First-principles data

transition-state theory on ωB97M-V//r2SCAN+rVV10 run on α-cristobalite SiO2(101) with 4.9 single silanols per nm², reaction O-Fe(acac)2* + H2O → O-Fe(OH)(acac)* + Hacac (co-reactant's ligand exchange; following O-H* + Fe(acac)3 → O-Fe(acac)2* + Hacac; the grafted Fe is bonded to one O of the surface), 1.63 nm² cell (remark: r2SCAN+rVV10 missed its lab check on barriers; a higher saddle may lie on the way; a lower path may exist; the products lie above the transition state) finished: log10 of the reaction rate per free site in s⁻¹ from the gas at 1 Torr and 100 °C = -1.9, log10 of the reaction rate per free site in s⁻¹ from the gas at 1 Torr and 200 °C = -1.2, log10 of the reaction rate per free site in s⁻¹ from the gas at 1 Torr and 300 °C = -0.8, log10 of the reaction rate per free site in s⁻¹ from the gas at 1 Torr and 400 °C = -0.5, log k (base 10, s⁻¹) referenced to the adsorbed state, T = 100 °C = -0.1, log k (base 10, s⁻¹) referenced to the adsorbed state, T = 200 °C = 2.6
RPBE//r2SCAN+rVV10 run on bare Co(0001) following chlorine adsorption, 6.3 × 10¹⁴ cm⁻² Cl added, reaction HCl(g) → Cl(surface) + 1/2 H2(g), 0.63 nm^2 surface supercell (remark: r2SCAN+rVV10 missed its lab check) finished: average reaction energy from zero to this coverage = -0.94 eV
r2SCAN run on an extra Ni atom in amorphous Si4O5N2, charge -1, Fermi level at mid-gap, mean over cells' lowest sites (remark: not checked against measurements; a learned potential made the glass) finished: solution energy referenced to bulk Ni = 1.58 eV, solution energy relative to a free Ni atom = -3.01 eV
ωB97M-V//r2SCAN+rVV10 run on hydroxylated m-HfO2(-111) (2.3 terminal OH, 2.3 bridging OH and 2.3 H2O per nm²), reaction O-H* + GaMe3 → O-GaMe2* + CH4 (first ligand exchange), periodic surface cell, 1.31 nm² (remark: r2SCAN+rVV10 missed its lab check on barriers; other bonds change too) finished: barrier height referenced to the adsorbed state = 0.85 eV, overall energy barrier including desorption (largest rise from any state to a later one) = 0.85 eV
HSE06 run on diamond-cubic Ge, point defect Pd_Ge, most stable geometry for each charge state (remark: the spin is unsure) finished: defect level E(0/-1) − Ev, hydrostatic strain with ΔV/V₀ = -1.5% = 0.470 eV, defect level E(0/-1) − Ev, hydrostatic strain with ΔV/V₀ = +1.5% = 0.453 eV, (0/-1) transition level above the valence band maximum under -2% biaxial (001) in-plane strain, for the lowest-energy orientation = 0.493 eV, (0/-1) transition level above the valence band maximum under +2% biaxial (001) in-plane strain, for the lowest-energy orientation = 0.209 eV, (0/-1) charge transition level above the VBM at -1% strain under uniaxial stress along [110], most favorable defect orientation = 0.422 eV, (0/-1) charge transition level above the VBM at +1% strain under uniaxial stress along [110], most favorable defect orientation = 0.385 eV
r2SCAN on HSE06 geometries run on wurtzite AlN in P63mc, nearest-neighbor Ga_Al–V_Al pair, charge -2, spin 1/2, about Cs symmetry, nucleus: Al with 4 N at 1.80 to 1.93 Å, 3.8 Å from the atom with the most spin, mean of 2 alike (remark: the isotropic part lacks core polarization) finished: ²⁷Al isotropic hyperfine coupling constant = -2.42 MHz, ²⁷Al anisotropic hyperfine constant b (A∥ = a + 2b) = 0.29 MHz
transition-state theory with Eckart tunneling on PBE0-D3(BJ)//ωB97X-D3(BJ) run on the gas-phase ligand exchange SiBr4 + Al(N(CH3)2)3 → SiBr3N(CH3)2 + Al(N(CH3)2)2Br (remark: not checked against measurements) finished: log10 k_HPL at 100 °C (k in cm³/molecule/s) = -17.2, log10 k_HPL at 200 °C (k in cm³/molecule/s) = -16.9, log10 k_HPL at 300 °C (k in cm³/molecule/s) = -16.7, log10 k_HPL at 400 °C (k in cm³/molecule/s) = -16.5
r2SCAN with a full core hole run on amorphous In-Ga oxide (In:Ga = 1:2), O atom (neighbours Ga at 1.84 Å (which has 4 O), Ga at 2.08 Å (5 O), In at 2.11 Å (6 O)), defect-free, quenched sample 7, 1 eV broadening, energy scale calibrated to ZnO's measured peak (remark: not checked against measurements; a learned potential made the glass) finished: O K-edge XAS peak cross-section (1st of 3 peaks) = 1.22 Mb, X-ray absorption cross-section σ at the 2nd of 3 O K-edge peaks = 0.69 Mb, photoabsorption cross-section σ at the 3rd of 3 O K-edge peaks = 0.54 Mb
LAK on r2SCAN geometries run on Ga2O3 in the amorphous phase, Ga atom (with a share of the trapped electrons; neighbours O at 1.87, 1.91, 1.96 and 1.99 Å; nearest metal Ga at 2.64 Å; 1.67 Å from the defect) at an O vacancy (charge 0; the missing O was bonded to 3 Ga; nearest metals Ga at 1.7 Å, Ga at 1.7 Å, Ga at 2.1 Å, Ga at 3.1 Å and Ga at 3.2 Å) (remark: such values missed their lab check; a learned potential made the glass) finished: ⁷¹Ga NMR quadrupolar coupling parameter C_Q = 24.9 MHz, η (EFG) = 0.71
rev-vdW-DF2 run on reaction Si2H6* + I* → SiH3SiH2* + HI* on Mo/Si-terminated tetragonal MoSi2(110) (remark: this method missed its lab check; an adsorbate has partly split) finished: activation barrier with respect to the separately adsorbed reactants = 1.08 eV
r2SCAN run on amorphous Ga-Zn-O with Ga:Zn = 2:1, Zn atom (bonded to 4 O at 1.93 to 2.31 Å), undefected host, quenched structure no. 3 (remark: such values missed their lab check; a learned potential made the glass) finished: ⁶⁷Zn quadrupole coupling constant (C_Q) = 33.8 MHz, η (EFG) = 0.62
r2SCAN run on an extra Ni atom in amorphous Zr2Al2O7, charge +2, Fermi level at mid-gap, mean over cells' lowest sites (remark: not checked against measurements; a learned potential made the glass) finished: solution energy referenced to bulk Ni = 0.79 eV, solution energy relative to a free Ni atom = -3.80 eV
PW6B95-D3(BJ)//ωB97X-D3(BJ) run on product complex of the gas-phase ligand exchange Ru(CH2CHCH2)2(cod) + Si2H6 → RuH(CH2CHCH2)(cod) + CH2CHCH2SiH2SiH3, singlet; cod: 1,5-cyclooctadiene (remark: not checked against measurements) finished: H(298 K) − ΣH(free reactants, 298 K) = -24.3 kJ mol⁻¹
r2SCAN with HSE06 band edges run on B-Ta2O5 in C2/c, As on O's site, on the 8f site with 2 Ta neighbours at a mean 1.92 Å (remark: a further charge may be stable; this method missed its lab check) finished: highest stable charge state = 7 e
rev-vdW-DF2 run on the reaction CH2N* → CH2* + N* on Sc/Si-terminated ScSi(010) (axes c < a < b) (remark: this method missed its lab check) finished: transition-state energy relative to the adsorbed reactant = 1.14 eV
binary-encounter-Bethe (BEB) theory on G0W0 levels//ωB97X-D3(BJ) run on gaseous Sn(CF3), name: (trifluoromethyl)tin (remark: not checked against measurements) finished: total ionisation cross section σ_ion for 50 eV electrons = 8.37 Å², total ionisation cross section σ_ion for 70 eV electrons = 9.06 Å², total ionisation cross section σ_ion for 100 eV electrons = 9.10 Å², total ionisation cross section σ_ion for 200 eV electrons = 7.68 Å², total ionisation cross section σ_ion for 500 eV electrons = 4.80 Å², total ionisation cross section σ_ion for 1000 eV electrons = 2.99 Å²
transition-state theory on HSE06-D3(BJ)//r2SCAN+rVV10 with a ωB97M-V cluster correction run on Si(100)(2×1) with two F atoms per dimer (one on each Si), etch step (*Si)2(*SiF)SiF + Cl2(g) → (*Si)2SiClF + *SiClF (Cl2 breaking the Si-Si dimer bond), supercell cross-section 1.18 nm² (remark: r2SCAN+rVV10 missed its lab check on barriers; a lower path may exist; for an etchant aimed at that atom, though a free one may go elsewhere) finished: log10 of the reaction rate per free site in s⁻¹ from the gas phase at 1 Torr and 25 °C = -8.3, log10 of the reaction rate per free site in s⁻¹ from the gas phase at 1 Torr and 250 °C = -3.7, log10 of the reaction rate per free site in s⁻¹ from the gas phase at 1 Torr and 600 °C = -1.1, decadic logarithm of the barrier-crossing rate constant in s⁻¹ from the adsorbed state at 25 °C = -1.7, decadic logarithm of the barrier-crossing rate constant in s⁻¹ from the adsorbed state at 250 °C = 4.1
r2SCAN (VASP) run on BAs in F-43m, O on As's site at the coherent twin boundary on (111), a rotation twin, charge +1 (remark: not checked against measurements; uncertain by about 0.005 eV from the potential step across the fault) finished: dopant segregation energy at the site closest to the fault plane, taken from the side of the polar fault with the lower dopant energy, negative values meaning segregation is favored = -0.005 eV
RPBE//rev-vdW-DF2 run on the reaction Al(CH3CH(CH2)CH3)2(hfac)* → Al(CH3CH(CH2)CH3)(hfac)* + CH3CH(CH2)CH3* on Al/Cu-terminated θ-CuAl2(101), hfac: hexafluoroacetylacetonate (remark: the barrier may be far too high, as the top wasn't joined to the reactant; no saddle, as the path falls straight to the products; further bonds break past the saddle) finished: peak energy of the proposed reaction pathway with respect to the gaseous reactant = 0.78 eV
ωB97M-V/SMD//B3LYP-D4 with no outer waters run on aqueous-phase [Ti(C2H4NO2)(OH)(H2O)3]2+, distorted octahedral, singlet, ligand bound by 1 O on N and 1 carbonyl O, protonated at amide N; ligand, in any protonation state: acetohydroxamate finished: Wiberg bond order from Ti to the ligand's O on N = 0.83, Wiberg bond index between Ti and the ligand's carbonyl O = 0.48, Wiberg bond order of the Ti–hydroxide bond = 1.28, Ti–Ow Wiberg bond index (min) = 0.38, WBI_max(Ti–OH₂) = 0.42
DLPNO-CCSD(T)/CBS//B3LYP-D4 plus ωB97M-V/SMD solvation run on the aqueous reaction SiF3(SiH2SiH3) + H2O2 → SiF3(OSiH2SiH3) + H2O, undissociated molecules at 1 mol/L in pure water, no explicit solvent (remark: checked against only a few measurements) finished: ΔrG(25 °C) = -538.4 kJ mol⁻¹
r2SCAN on HSE06 geometries run on hexagonal La2O3 in P-3m1, Ge on La's site next to interstitial H, charge +1, spin 1/2, about Cs symmetry, nucleus: La with 7 O at 2.34 to 2.66 Å, 3.45 Å from the atom with the most spin (remark: this charge is never the stable one; the isotropic part lacks core polarization) finished: isotropic hyperfine constant a_iso of ¹³⁹La = 15.4 MHz, anisotropic HF constant b of ¹³⁹La (defined by A∥ = a + 2b) = 0.53 MHz
HISS run on Ge_2O≡Ge dangling bond near the Ge(001)/Al2O3 interface, 0.3 Å into the Ge from interface 2, the lower (001) face of Ge against Al2O3, total charge 0, reaction: Ge-H + HF → Ge-F + H2 (remark: one path at one site in one model; the reactants have a lower arrangement; the products have a lower arrangement; not checked against measurements) finished: energy change of the reaction (products minus reactants) = 0.80 eV
non-spin-polarized r2SCAN+rVV10//rev-vdW-DF2 run on SiCl* → Cl* + Si* on Rh(100) (remark: the same calculation in rev-vdW-DF2 missed its lab check; these minima needn't be the lowest) finished: forward Eb with the local minimum just ahead of the TS on the path as initial state = 0.812 eV, transition-state energy relative to the local minimum just after it on the reaction path = 1.106 eV
r2SCAN+rVV10//rev-vdW-DF2 run on MoO2F2(a) → MoO2F(a) + F(a) on the Mo(110) surface with a preadsorbed oxygen density of 10.7 atoms/nm², cell cross-section 1.12 nm^2 (remark: the same calculation in rev-vdW-DF2 missed its lab check on clean surfaces' barriers; the layer rearranges into a higher form than its reference, and a lower one may exist; the layer has a lower arrangement that the search missed) finished: transition-state energy relative to the adsorbed reactant = 0.13 eV
r2SCAN run on extra W atom in organosilicate glass (SiCOH) with CH2 as a quarter of its bridges, charge +2, Fermi level at the gap centre, ⟨lowest-energy site⟩ averaged over the simulation cells (remark: not checked against measurements; the glass is a bond-switching model) finished: solution energy referenced to bulk W = 7.74 eV, solution energy relative to a free W atom = -0.19 eV
rev-vdW-DF2 run on solid C12H28GeN2S2Se (SMILES CN(C)CC(C)(C)[S][Ge]1([Se-])[S]C(C)(C)C[N+]1(C)C), molecular crystal, space group P21/c, 4 formula units per primitive cell (remark: this method missed its lab check on differences between like compounds; this functional's sublimation energies depend on the pseudopotentials) finished: static sublimation energy without vibrational contributions = 141.9 kJ mol⁻¹, enthalpy of sublimation at 298 K, estimated as the static sublimation energy minus 2RT = 137.0 kJ mol⁻¹, negative of the intermolecular contribution to the lattice energy (−U_inter) = 148.3 kJ mol⁻¹, conformational energy change from the in-crystal to the relaxed gas-phase geometry = -6.3 kJ mol⁻¹
LAK on r2SCAN geometries run on amorphous In-Zn-O with In:Zn = 2:1, O atom (bonded to 3 In; to 3 In and 1 Zn without the defect; 3.07 Å from the defect) at an O vacancy holding two H (charge 0; as two H on metals; the missing O was bonded to 2 In and 2 Zn; nearest metals Zn at 2.1 Å, In at 2.3 Å, In at 2.5 Å, In at 3.0 Å and Zn at 3.3 Å) (remark: such values missed their lab check; a learned potential made the glass; includes a lasting rearrangement of the glass) finished: nuclear quadrupole coupling constant C_Q of ¹⁷O = 4.75 MHz
r2SCAN run on NiSi2 in Fm-3m, K diffusing by the vacancy mechanism, Si-substitutional, in a pair with V_Si, rich limits at Δμi = 0 or zero vacancy formation energy, whichever is reached first, without other compounds (remark: this method missed its lab check; diffusion in real samples may be far faster) finished: Q with thermal equilibrium vacancies (Ni-rich limit) = 0.47 eV, Q with thermal equilibrium vacancies (Si-rich limit) = 0.64 eV
ωB97X-D3(BJ) run on activated complex in the gas-phase protolytic reaction between SnClF3 and HF that yields SnF4 and HCl, singlet reaction channel finished: unsigned imaginary frequency νi = 623 cm^-1, total Hirshfeld charge of the reactant 1 fragment = 0.02 e
HSE06 on r2SCAN+rVV10 geometries run on yttrium and tantalum co-doped Hf0.5Zr0.5O2, antipolar orthorhombic phase (Pbca), at 6.25% and 6.25% of cation sites, respectively, film constrained in plane to the (001) net of the polar phase, biaxially strained by -2%, own lowest-energy orientation, alloy modeled by one Hf14Zr14Y2Ta2O64 SQS (remark: not checked against measurements) finished: ΔE_HOMO relative to the polar Pca2_1 film, aligned at the anions = -0.15 eV, conduction-band offset relative to the polar Pca21 film (anion-aligned) = -0.19 eV
r2SCAN+rVV10//rev-vdW-DF2 run on reaction HfH(cyclo[CCHCHCHCH])(NH)Cl* → Hf(cyclo[CCHCHCHCH])(NH)Cl* + H* on Hf/N-terminated HfN(100) (remark: the same calculation in rev-vdW-DF2 missed its lab check) finished: transition-state energy relative to the adsorbed reactant = 0.66 eV